DFT results

Within DFT (PBEsol), tetragonal Cd4SSe2Te (P-4m2, tetragonal) is found to have an elastic Debye temperature θD of 180.7 K.
Within DFT (PBEsol), orthorhombic TaAl (Cmcm, orthorhombic) is found to have a N(E) within ~0.2 eV of EF of 0.476 states/eV per atom and an average vF of 5.030 10⁵ m/s.
Within PET-MAD-S 1.6 (machine-learned potential), SrMg2As2 (P-3m1) is found to have a formation energy of -1.2 eV per atom.
Within r²SCAN+SOC, PtTe2 (P-3m1) is found to have a N(E) within ~0.2 eV of EF of 0.437 states/eV per atom.
rhombohedral CdGaAsSe (R3m, rhombohedral) was studied in RPA@r²SCAN, where its formation energy equals -0.5 eV per atom.
Within PET-MAD-S 1.6 (machine-learned potential), monoclinic Sn4SiGe3 (Cm, monoclinic) is found to have a max. Γ phonon freq. (computed cell) of 352.8 cm⁻¹ and a mixing energy relative to SnGe and SnSi in the P-6m2 structure of 2.882 meV per atom.
Within r²SCAN+D3(BJ)-ATM, cubic GaVO4 (Fd-3m, cubic) is found to have a mean atomic volume of 11 Å³/atom.
Within GFN1-xTB (tight binding), rhombohedral In4NAs3 (R3m, rhombohedral) (-2.4% (0001) biaxial strain) is found to have a strain energy Es of 7.416 meV per atom and a half-trace of the in-plane stress tensor (compression negative) of -1.922 GPa.
Within DFT (LDA), LaCoH6 (R-3m) is found to have a minimum optical phonon frequency ω_min at the Γ point (imaginary modes negative) of 107.1 cm⁻¹, a mean clamped-ion dielectric constant of 8.757, a mean long-wavelength refractive index of 2.959 and an optical anisotropy Δn (ne − no) of 0.050.
Within MEAM (force field), tetragonal Mn2Fe2Ni (I4mm, tetragonal) (+0.5% uniaxial deformation along [001]) (remark: without LO-TO splitting) is found to have a highest optical phonon frequency at Γ of 250 cm⁻¹.
monoclinic Zn2Y2Cu2As3P (Cm, monoclinic) (+1% (001) biaxial strain) was studied in r²SCANh+SOC, where its mean atomic volume equals 19 Å³/atom.
tetragonal CaRuGa2 (P4/mmm, tetragonal) was studied in SCAN, where its N(E) within ~0.2 eV of EF equals 0.319 states/eV per atom and its average vF equals 5.273 10⁵ m/s.
Within PET-MAD-S 1.6 (machine-learned potential), K2SnSeTe (P21/m) is found to have a formation energy of -1.0 eV per atom.
Within DFT (r2SCAN), Ba2CoGa (R3m) is found to have a formation energy of 0.0 eV per atom.
Within DFT (PBEsol), La7GaO12 (P1) is found to have a static relative permittivity of 26.
Within DFT (PBEsol), rhombohedral KLiNb2O6 (R3, rhombohedral) is found to have a max. Γ phonon freq. (computed cell) of 904.0 cm⁻¹.
tetragonal VTaMoRu (P4mm, tetragonal) was studied in SevenNet-l3i5 (machine-learned potential) (remark: without LO-TO splitting), where its highest optical phonon frequency at Γ equals 242 cm⁻¹.
Within AM05, hexagonal Ba2Zn2SnAs (P-6m2, hexagonal) is found to have a N(E) within ~0.2 eV of EF of 0.745 states/eV per atom.
Cu3PSe4 (P-43m) (+1% biaxial strain in the (001) plane) was studied in SevenNet-l3i5 (machine-learned potential) (remark: without LO-TO splitting), where its highest optical phonon frequency at Γ equals 270 cm⁻¹.
Within DFT (PBEsol), tetragonal CaSc2Pt3 (P4/mmm, tetragonal) is found to have a N(E) within ~0.2 eV of EF of 0.541 states/eV per atom.
triclinic Na2TlBiIBr5 (P1, triclinic) was studied in r²SCAN+D4, where its hole effective mass mh* harmonically averaged over directions equals 0.971 m0.
monoclinic Na5LiO6 (Cm, monoclinic) was studied in MACE-MPA-0 (machine-learned potential) (remark: doubtful: the cell and its end members may not have kept one structure), where its mixing energy relative to LiO and NaO in the C2/m structure equals 8.412 meV per atom.
Within PET-MAD-S 1.6 (machine-learned potential), Na6OPo2 (P-3m1) is found to have a minimum optical phonon frequency ω_min at the Γ point (imaginary modes negative) of 51.05 cm⁻¹.
TiTa2Nb3 (P4/mmm) (+3% uniaxial strain along [110]) was studied in WC, where its computed bandgap equals 0.0 eV.